Compound; Space group; Method; Lowest optical phonon frequency at Γ (imaginary shown as negative) [cm⁻¹]
ordered Sc₀.₈In₀.₂N; I4/mmm; PBE; 109.4
scandium niobium carbide (ScNbC₂); R-3m; r2SCAN; 186.3
iron cobalt silicide (FeCoSi₄); R-3m; PBE; 76.12
CaAl2PbSi; P3m1; PET-OMat-S (machine-learned potential); 55.24